Simulation summary

Q: What does HSE06 hybrid DFT give for the BaY₃Ru (001) surface in Pmma (13.3 Å thick layer)?
A: The mean density of states in a window of roughly ±0.2 eV centred on E_F is 0.873 states/eV per atom.

Task: estimate the r2SCAN meta-GGA result for the Ti₅MnRh₄ (110) surface in P4/mmm (4.2 Å thick layer) (remark: doubtful).
Answer: mean density of states in a window of roughly ±0.2 eV centred on E_F 0.898 states/eV per atom

Task: estimate the GGA-PBEsol result for the (010) surface of Ba6PN2 in C2/m (6.2 Å film).
Answer: mean density of states in a window of roughly ±0.2 eV centred on E_F 0.505 states/eV per atom

Task: estimate the GGA-PBEsol result for a (100) thin film of Hf₅In₂ (approx. thickness: 13 Å, orientation: {211} (parent cubic basis), substitution: Nb for outermost Hf).
Answer: mean density of states in a window of roughly ±0.2 eV centred on E_F 0.955 states/eV per atom

Q: What does r²SCAN+D3(BJ) give for the Ca₂ZnGa₆ (110) surface in C2/m (5.0 Å thick layer) (remark: doubtful)?
A: The mean density of states in a window of roughly ±0.2 eV centred on E_F is 0.360 states/eV per atom.

Task: estimate the r2SCAN meta-GGA result for the Hf₄CN (100) surface in I4₁md (7.5 Å thick layer).
Answer: mean density of states in a window of roughly ±0.2 eV centred on E_F 0.638 states/eV per atom

Task: estimate the r2SCAN meta-GGA result for the (001) surface of Ta5NbMo6 in Immm (13.5 Å film).
Answer: mean density of states in a window of roughly ±0.2 eV centred on E_F 0.797 states/eV per atom

Task: estimate the GGA-PBEsol result for the MgNi₂Al (110) surface in P4/mmm (6.1 Å thick layer).
Answer: mean density of states in a window of roughly ±0.2 eV centred on E_F 0.593 states/eV per atom

Task: estimate the GGA-PBEsol result for the (110) surface of PtCu2Al in F-43m (4.2 Å film) (remark: doubtful).
Answer: mean density of states in a window of roughly ±0.2 eV centred on E_F 0.395 states/eV per atom

Q: What does r2SCAN meta-GGA give for the SrCa₂Zn₂ (100) surface in I4/mmm (7.4 Å thick layer)?
A: The mean density of states in a window of roughly ±0.2 eV centred on E_F is 0.750 states/eV per atom.

Task: estimate the MS1 result for the (110) surface of Hf2TaRu in P4/mmm (6.8 Å film).
Answer: mean density of states in a window of roughly ±0.2 eV centred on E_F 0.945 states/eV per atom

Q: What does r2SCAN meta-GGA give for the (101) surface of BaRh2Ge2 in I4/mmm (7.9 Å film)?
A: The mean density of states in a window of roughly ±0.2 eV centred on E_F is 0.655 states/eV per atom.

Task: estimate the r2SCAN meta-GGA result for the Heusler ZrNi₂Sn (110) surface (6.6 Å thick layer).
Answer: mean density of states in a window of roughly ±0.2 eV centred on E_F 0.792 states/eV per atom

Task: estimate the HSEsol result for the Zr₃CoBi (010) surface in P2₁/m (7.9 Å thick layer).
Answer: mean density of states in a window of roughly ±0.2 eV centred on E_F 0.579 states/eV per atom

Task: estimate the r2SCAN meta-GGA result for TiCoNi2Al2 in Cmmm.
Answer: mean density of states in a window of roughly ±0.2 eV centred on E_F 0.517 states/eV per atom

Task: estimate the GGA-PBEsol result for plutonium(III) oxybromide in P4/nmm (remark: doubtful).
Answer: mean density of states in a window of roughly ±0.2 eV centred on E_F 2.022 states/eV per atom and near-E_F spin polarization 100 %

Q: What does r2SCAN meta-GGA give for the PtNiO₂ (11-20) surface in R-3m (4.3 Å thick layer) (remark: not the ground state; doubtful: the cell isn't fully relaxed)?
A: The mean density of states in a window of roughly ±0.2 eV centred on E_F is 0.450 states/eV per atom, the near-E_F spin polarization is 18.47 % and the maximum local spin moment is 1.407 μB.

Q: What does r2SCAN meta-GGA give for HfWN in P3m1?
A: The mean density of states in a window of roughly ±0.2 eV centred on E_F is 0.300 states/eV per atom and the ⟨v_F⟩ is 6.497 10⁵ m/s.

Q: What does r²SCAN+SOC give for the Pd₂AgSn (110) surface in Fm-3m (9.0 Å thick layer)?
A: The mean density of states in a window of roughly ±0.2 eV centred on E_F is 0.415 states/eV per atom.

Q: What does GGA-PBEsol give for the VNi₂Al (110) surface in P4/mmm (5.6 Å thick layer)?
A: The mean density of states in a window of roughly ±0.2 eV centred on E_F is 0.916 states/eV per atom.

Task: estimate the LDA+SOC result for a (0001) thin film of Sc₃Zr (slab thickness of about 8 Å).
Answer: mean density of states in a window of roughly ±0.2 eV centred on E_F 1.776 states/eV per atom

Task: estimate the HSE06 hybrid DFT result for the V₁₁Fe (001) surface in Immm (6.2 Å thick layer).
Answer: mean density of states in a window of roughly ±0.2 eV centred on E_F 0.951 states/eV per atom

Q: What does r2SCAN meta-GGA give for the Hf₄ZrC₂N₃ (110) surface in I4mm (6.8 Å thick layer)?
A: The mean density of states in a window of roughly ±0.2 eV centred on E_F is 0.219 states/eV per atom.

Task: estimate the GGA-PBEsol result for the (110) surface of Au3Sn2Sb2 in C2/m (12.1 Å film).
Answer: mean density of states in a window of roughly ±0.2 eV centred on E_F 0.456 states/eV per atom

Q: What does GGA-PBEsol give for Y₅PdTe₄ in I4/m?
A: The mean density of states in a window of roughly ±0.2 eV centred on E_F is 0.709 states/eV per atom, the G_VRH is 31.10 GPa, the Hill Young's modulus E_H is 80.56 GPa, the C11 is 132.1 GPa, the C12 is 39.66 GPa and the C13 is 22.55 GPa.

Q: What does TM give for the Zr₄CuSe₄S₄ (001) surface in F-43m (15.6 Å thick layer)?
A: The mean density of states in a window of roughly ±0.2 eV centred on E_F is 0.257 states/eV per atom.

Task: estimate the DFT-LDA result for the (110) surface of YCuP in I41md (4.1 Å film).
Answer: mean density of states in a window of roughly ±0.2 eV centred on E_F 0.573 states/eV per atom

Q: What does TM give for Sc₂AlSi₂ in P4/mbm?
A: The mean density of states in a window of roughly ±0.2 eV centred on E_F is 0.320 states/eV per atom.

Task: estimate the HISS result for the Sr₂Sc₂Bi₂S (100) surface in I4/mmm (9.7 Å thick layer).
Answer: mean density of states in a window of roughly ±0.2 eV centred on E_F 0.698 states/eV per atom

Task: estimate the v2-sregTM result for MnCo in Pmma.
Answer: mean density of states in a window of roughly ±0.2 eV centred on E_F 0.890 states/eV per atom and ⟨v_F⟩ 2.968 10⁵ m/s

Task: estimate the GGA-PBEsol result for the VNiGa (110) surface in I4mm (7.5 Å thick layer).
Answer: mean density of states in a window of roughly ±0.2 eV centred on E_F 0.964 states/eV per atom

Task: estimate the HSE06 hybrid DFT result for the Nb₄V₂Mo₃ (0001) surface in P-3m1 (16.3 Å thick layer).
Answer: mean density of states in a window of roughly ±0.2 eV centred on E_F 0.720 states/eV per atom